Calculated properties

formula; symmetry; case; method; remark; result
Li4SrAs2; R-3m; Bi substituting for As, 1 in 14; DFT-r2SCAN; -; "unit cell dimension a 4.431 Å; cell length c 24.18 Å; mean dopant–neighbour distance over the 7 closest atoms 2.809 Å; atomic volume change ΔΩ/Ω0 1.953 %"
ZrTiSe4; P2/m; Ag substituting for Zr, 1 in 4; r²SCAN+rVV10; -; "unit cell dimension a 6.063 Å; b-axis lattice constant 3.591 Å; cell length c 6.460 Å; mean dopant–neighbour distance over the 6 closest atoms 2.691 Å; atomic volume change ΔΩ/Ω0 -1.659 %"
CuZnF5; C2/c, #15; chlorine incorporated on the fluorine sublattice (site 1 of 3), 1 in every 20 substituted; DFT-HSE06; not the ground state; "unit cell dimension a 8.419 Å; b-axis lattice constant 6.210 Å; cell length c 7.615 Å; mean dopant–neighbour distance over the 3 closest atoms 2.378 Å; atomic volume change ΔΩ/Ω0 5.424 %"
Na2MgSnSe4; I-4, #82; -; DFT-PBEsol; -; "unit cell dimension a 6.895 Å; cell length c 9.646 Å"
Nb2CN; P6_3/mmc, #194; chlorine incorporated on the carbon sublattice, 1 in every 8 substituted; DFT-r2SCAN; -; "unit cell dimension a 3.154 Å; cell length c 10.71 Å; mean dopant–neighbour distance over the 6 closest atoms 2.518 Å; atomic volume change ΔΩ/Ω0 2.804 %"
La7Ir2Te2; Imm2, #44; -; DFT-r2SCAN; -; "unit cell dimension a 4.123 Å; b-axis lattice constant 16.72 Å; cell length c 10.04 Å"
TaWB; P4/mbm, #127; -; DFT-r2SCAN; -; "unit cell dimension a 5.648 Å; cell length c 4.858 Å; volumetric mass density 16.10 g/cm^3; average nearest-neighbor distance ⟨dNN⟩ 2.304 Å; average distance between Ta and its 15 nearest neighbours 2.835 Å"
Mg3Y3PdCuGa; P-6; -; DFT-r2SCAN; -; "unit cell dimension a 7.470 Å; cell length c 4.072 Å"
ScCu5; F-43m, #216; magnesium incorporated on the scandium sublattice, Mg doping level: 25%; DFT-r2SCAN; -; "unit cell dimension a 6.807 Å; mean dopant–neighbour distance over the 16 closest atoms 2.849 Å; atomic volume change ΔΩ/Ω0 -0.325 %"
Fe3Co4Ge; P4/mmm, #123; copper incorporated on the cobalt sublattice, 1 in every 16 substituted; DFT-r2SCAN; -; "unit cell dimension a 4.032 Å; cell length c 5.710 Å; mean dopant–neighbour distance over the 8 closest atoms 2.486 Å; atomic volume change ΔΩ/Ω0 0.337 %"
chalcopyrite CuBSe2; I-42d; In substituting for Cu, 1 in 10; DFT-r2SCAN; -; "unit cell dimension a 5.401 Å; cell length c 9.583 Å; mean dopant–neighbour distance over the 4 closest atoms 2.825 Å; atomic volume change ΔΩ/Ω0 3.399 %"
YFeIrSi2; I-4m2; -; DFT-r2SCAN; -; "unit cell dimension a 4.019 Å; cell length c 9.690 Å"
Sb3AsS6; P2_1/m, #11; -; rVV10; -; "unit cell dimension a 11.65 Å; b-axis lattice constant 3.855 Å; cell length c 11.86 Å; volumetric mass density 4.097 g/cm^3; average nearest-neighbor distance ⟨dNN⟩ 2.532 Å; angle between the a and c axes of the conventional cell 105.7 degrees"
MgPt5As; P4/mmm, #123; silicon incorporated on the arsenic sublattice, 1 in every 4 substituted; DFT-r2SCAN; -; "unit cell dimension a 3.941 Å; cell length c 7.103 Å; mean dopant–neighbour distance over the 8 closest atoms 2.470 Å; atomic volume change ΔΩ/Ω0 -0.769 %"
Zr4Co7Ge6; Im-3m, #229; nickel incorporated on the cobalt sublattice (6-fold site), 1 in every 14 substituted; DFT-r2SCAN; -; "unit cell dimension a 7.837 Å; mean dopant–neighbour distance over the 6 closest atoms 2.526 Å; atomic volume change ΔΩ/Ω0 0.446 %"
C15 ZrCr2; Fd-3m, #227; molybdenum incorporated on the zirconium sublattice, 1 in every 8 substituted; DFT-r2SCAN; -; "unit cell dimension a 7.049 Å; mean dopant–neighbour distance over the 16 closest atoms 2.930 Å; atomic volume change ΔΩ/Ω0 -1.786 %"